First-principles data

ScY₂AlN₄ (P4̄2m) / SevenNet-l3i5+D3(BJ) (machine-learned potential) / bulk modulus 132 GPa
WMo₃N₄ (Fdd2) / MACE-MPA-0 (machine-learned potential) / bulk modulus 421 GPa